Calculated properties

monoclinic Pd3NiZr3As4 [Pm] | DFT-HSE06 | calculated energy gap: 0.00 eV
RbGa(SeO3)(SeO4) [R-3m] | DFT-HSE06 | calculated energy gap: 4.46 eV
monoclinic PuFe2Cl8 [C2/m] | r2SCAN+U+rVV10 | Fe 3d PDOS per atom integrated over occupied states: 6.1 | occupied Fe 3d band center relative to the valence band maximum: -4.23 eV | Pu 6d PDOS per atom integrated over occupied states: 2.1 | Pu 5f PDOS per atom integrated over occupied states: 5.0 | occupied Pu 5f band center relative to the valence band maximum: -1.35 eV | Cl 3p PDOS per atom integrated over occupied states: 5.4
orthorhombic Al9Co3Nd2 [Cmcm] | DFT-r2SCAN | Co–Al nearest-neighbor distance: 2.51 Å | Nd–Al nearest-neighbor distance: 3.00 Å
hexagonal IrRu3Sc2 [P6_3/mmc] | DFT-r2SCAN | worst-axis resistivity scaling figure of merit ρ0 × λ: 15.9 ×10⁻¹⁶ Ω m²
tetragonal Mn2Zr3Mg [P4/mmm] | DFT-r2SCAN | ε2^inter(3 eV): 11 | ε2^inter(5 eV): 7.2
CsLiMoO4 [P63] | DFT-r2SCAN | avg. Bader charge (Cs): 0.90 e | avg. Bader charge (Li): 0.90 e | avg. Bader charge (Mo): 2.69 e | avg. Bader charge (O): -1.12 e
MgCoRhSn [F-43m] | DFT-r2SCAN | magnitude of ms(Co) with SOC: 1.43 μ_B
tetragonal Ga2Ta2Hf [P4/mbm] | DFT-r2SCAN | zz component of the Hf electric-field-gradient tensor in its principal axis system: -2.61 ×10²¹ V/m² | (Vxx − Vyy)/Vzz at the Hf site: 0.00 | absolute value of the nuclear quadrupole coupling constant of hafnium: 213 MHz | highest-frequency Hf NQR line: 45.6 MHz | zz component of the Ta electric-field-gradient tensor in its principal axis system: -6.53 ×10²¹ V/m² | (Vxx − Vyy)/Vzz at the Ta site: 0.43
triclinic YLi2CsI6 [P1] | r2SCAN+rVV10 | energy above the convex hull: 53 meV per atom | cohesive energy of the solid: 3.23 eV/atom | calculated density: 3.93 g/cc | heat of formation with spin-orbit effects included: -1.501 eV/atom
cubic TiBaF6 [Fm-3m] | DFT-r2SCAN | band gap pressure coefficient: 50.2 meV/GPa | calculated dE_g/d ln V: -2.23 eV | calculated derivative of the smallest direct gap with respect to ln V: -2.22 eV | bulk modulus (K): 44.4 GPa
YCm4N5 [I4/m] | DFT-r2SCAN | magnitude of the Cm spin magnetic moment with spin-orbit coupling: 6.29 μ_B | net spin magnetic moment including spin–orbit interaction: 27.25 μB per formula unit
tetragonal TaCu2S4 [P-42m] | r2SCAN+rVV10 | lightness in the CIE L*a*b* color space: 51 | CIELAB a* (+ red, − green): 3 | CIE b*: -11 | C* (CIELAB color): 12
orthorhombic OsTmB4 [Pbam] | DFT-r2SCAN (remark: metallic, and in good metals electrons carry most of the heat) | ratio of bulk to shear moduli (K/G): 1.29 | longitudinal sound velocity: 6.78 km/s | S-wave velocity VS: 4.19 km/s | Debye velocity: 4.62 km/s | Debye temp.: 639 K | minimal lattice thermal conductivity (k_min): 1.8 W/m-K
NaBa3US6 [R-3c] | r2SCAN+rVV10 | conduction-band effective mass: 4.20 m_0
monoclinic Au3KSi2 [C2/m] | DFT-r2SCAN | 450 nm reflectance: 42 % | 550 nm reflectance: 48 % | 633 nm reflectance: 50 % | 650 nm reflectance: 50 %
K2Se2S [Cmc21] | r2SCAN+rVV10 shifted to the HSE06 gap | refractive index along the a axis at 589 nm: 3.01 | refractive index along the b axis at 589 nm: 2.02 | index of refraction along c at a wavelength of 589 nm: 2.52
orthorhombic HgHoCsTe3 [Cmcm] | r2SCAN+rVV10 | hole effective mass along the a axis: 0.18 m_0 | mh* (∥ c): 0.94 m_0 | hole effective mass along b: 2.4 m_0
orthorhombic CuAgBa4O6 [Cmcm] | r2SCAN shifted to the HSE06 gap | refractive index along the a axis at 589 nm: 2.47 | refractive index along the b axis at 589 nm: 2.79 | index of refraction along c at a wavelength of 589 nm: 2.61
rhombohedral Cu2SrCs2H6 [R-3m] | DFT-r2SCAN | conduction-band effective mass: 1.60 m_0
orthorhombic BeIr2Gd2 [Immm] | DFT-r2SCAN | Gd 5d partial density of states at the Fermi level per eV per Gd atom: 0.46 | Gd 4f partial density of states at the Fermi level per eV per Gd atom: 0.026 | Ir 5d partial density of states at the Fermi level per eV per Ir atom: 0.26
C15H12N2O4S [P-1] | r2SCAN+rVV10 shifted to the HSE06 gap | index of refraction at 589 nm along a principal axis tilted 36° from a: 1.60 | index of refraction at 589 nm for light polarized 29° from the c-axis: 2.07 | n (λ = 589 nm, E at 28° to b): 3.21
monoclinic CrW2V2 [C2/m] | DFT-r2SCAN | V–Cr nearest-neighbor distance: 2.58 Å | V–W nearest-neighbor distance: 2.59 Å | W–Cr nearest-neighbor distance: 2.60 Å
monoclinic PdSr2Sb2 [C2/m] | r2SCAN+rVV10 | G-modulus: 24.7 GPa | modulus of elasticity: 63.5 GPa | transverse contraction ratio: 0.28 | calculated density: 5.96 g/cc | bulk modulus (K): 46.4 GPa | universal elastic anisotropy (AU): 0.60